{"compound": "bare Ta(110) surface", "system": "ordered monolayer of the carboxylic acid C12H22O2 (R-COOH → RCOO* + ½ H2, R = undec-10-enyl), packing density 4.35 molecules/nm², 1 per supercell", "method": "rev-vdW-DF2", "remark": "a carboxylate has bent over, and binds through its carbon too", "tail gauche bond count [per cell]": 0, "mean count of surface attachment bonds [per molecule]": 9, "average distance from the adsorbate's O to the surface Ta atoms it is bonded to [angstrom]": 2.32, "average distance from the adsorbate's C to the surface Ta atoms it is bonded to [angstrom]": 2.50}
{"compound": "β-Si3N4(0001) functionalized with NH2 at 6.0/nm² and NH at 6.0/nm²", "system": "band of the twist of SiH2 bonded to I and N (mixed with the bend of NH bonded to two Si; one mode per cell) at the reacting site after the step N-H* + SiH2I2 → N-SiH2I* + HI, in-plane cell area of 1.5 nm²", "method": "PBEsol", "remark": "not checked against measurements; the product may have lower forms; rough, from few k-points", "IIR per cell (in-plane, x + y) [km/mol]": 150}
{"compound": "the reaction Mo(CH2CHCH2)Cp(CO)2* → Mo(CH2CCH2)Cp(CO)2* + H* on Mo(111)", "method": "RPBE//rev-vdW-DF2", "remark": "the barrier may be far too high, as the path may not begin at the reactant's lowest pose", "forward barrier Ea,fwd, referenced to the adsorbed reactant [eV]": 0.88, "apparent activation barrier, referenced to the gas-phase reactant [eV]": -1.17}
{"compound": "fivefold site of ScF3(100)", "system": "reaction Sc(CH3COO)3* → Sc vacancy + Sc(CH3COO)3(g) at a top Sc atom (originally bonded to 5 F), surface area of 1.62 nm² per cell", "method": "HSE06-D3(BJ)//r2SCAN+rVV10", "remark": "not checked against measurements; a state may be metastable; includes a rearrangement of the surface; the vacancy's form may be peculiar to r2SCAN+rVV10", "etch product desorption energy [eV]": 5.90}
{"compound": "perovskite (BaZrO3)_8 cell with Bi occupying 2 of the Ba positions and 1 more left vacant", "system": "most stable ordering found, relaxed to zero stress, space group P4mm, pc axes ordered a ≤ b ≤ c, single domain at 0 K, clamped lattice", "method": "LDA", "remark": "not checked against measurements", "b-axis large-signal dielectric constant κ for a ±1 MV/cm field swing": 30.4, "induced polarisation along the b axis at 1 MV/cm [μC cm⁻²]": 2.61, "energy stored per unit volume in a 1 MV/cm field parallel to b [J/cm³]": 1.29}
{"compound": "reaction Al(dmap)I2* → AlI2* + dmap* on Al/Cu-terminated θ-CuAl2(101)", "system": "dmap: 1-dimethylamino-2-propoxide", "method": "RPBE//rev-vdW-DF2", "remark": "an earlier saddle may be higher", "apparent activation barrier, referenced to the gas-phase reactant [eV]": 0.80}
{"compound": "SiHCl3* dissociation into SiHCl2* and Cl* on the Si-terminated (112) surface of tetragonal MoSi2 with 19.4 preadsorbed Mo atoms per nm²", "system": "in-plane cell area 1.24 nm²", "method": "harmonic transition-state theory on optB88-vdW//rev-vdW-DF2", "remark": "the same calculation in rev-vdW-DF2 missed its lab check on clean surfaces' barriers; an adsorbed state may be short-lived; it may split as it lands; no saddle was found on the path; further bonds break past the saddle", "log10 k_fwd (s⁻¹) at 200 °C": 9.8, "log10 k_fwd (s⁻¹) at 300 °C": 10.4, "log10 k_fwd (s⁻¹) at 400 °C": 10.9}
{"compound": "pristine m-ZrO2(001)", "system": "ordered monolayer of the thiol C18H38S (R-SH → RS* + H*, R = octadecyl, H* on a surface anion), packing density 2.48 molecules/nm², 2 per supercell", "method": "rev-vdW-DF2", "remark": "not checked against measurements; the surface may rebuild to a lower form; includes a rearrangement of the surface", "grafting energy per molecule from the vapour onto the ungrafted surface (favourable when negative) [eV]": -2.86, "SAM formation energy per area vs the unfunctionalized surface and gas-phase precursor (favorable when negative) [eV/nm²]": -7.1}
{"compound": "the reaction CHCHCO* → C2H2* + CO* on Ir(100)", "method": "harmonic transition-state theory on optB88-vdW//rev-vdW-DF2", "remark": "the same calculation in rev-vdW-DF2 missed its lab check on barriers", "log10 k_fwd (s⁻¹) at 200 °C": 12.1, "log10 k_fwd (s⁻¹) at 300 °C": 12.3, "log10 k_fwd (s⁻¹) at 400 °C": 12.3, "log10 of the reverse rate coefficient in s⁻¹ per surface site at 300 °C, for unit coverages of the reacting species": -1.9}
{"compound": "single silicon vacancy near the boundary between SiO2 and (110) Si0.75Ge0.25 epitaxially strained to Si", "system": "8.7 Å into Si0.75Ge0.25 from interface 1, site bonded to 3 Ge + 1 Si, EF at the Si0.75Ge0.25 VBM, against Si", "method": "HSE06", "remark": "one site in one model; not checked against measurements", "ΔHf (q = +2) [eV]": 3.79, "ΔHf (q = 0) [eV]": 3.29, "ΔHf (q = -1) [eV]": 3.89, "ΔHf (q = -2) [eV]": 4.75, "ΔHf (q = -3) [eV]": 5.96}
{"compound": "clean anatase-TiO2(101)", "system": "reaction AlMe3 → AlMe2* + Me* (dissociative adsorption), in-plane supercell area of 1.16 nm²", "method": "transition-state theory on RPBE//r2SCAN+rVV10", "remark": "r2SCAN+rVV10 missed its lab check on barriers", "log10 of the first-order rate constant in s⁻¹ for barrier crossing from the adsorbed state at 100 °C": 8.1, "log10 of the first-order rate constant in s⁻¹ for barrier crossing from the adsorbed state at 200 °C": 9.2, "log10 of the first-order rate constant in s⁻¹ for barrier crossing from the adsorbed state at 300 °C": 9.9, "log10 of the first-order rate constant in s⁻¹ for barrier crossing from the adsorbed state at 400 °C": 10.5}
{"compound": "W48B12N40 (amorphous)", "system": "melt-quench model", "method": "PBEsol", "remark": "some light atoms bonded to each other; not fully relaxed; a learned potential made the glass", "typical distance from each B atom to its closest B neighbor [angstrom]": 2.32, "characteristic distance from B to its nearest N neighbour [angstrom]": 2.75, "characteristic distance from B to its nearest W neighbour [angstrom]": 2.25, "typical distance from each N atom to its closest N neighbor [angstrom]": 2.58, "characteristic distance from N to its nearest W neighbour [angstrom]": 1.99, "typical distance from each W atom to its closest W neighbor [angstrom]": 2.69}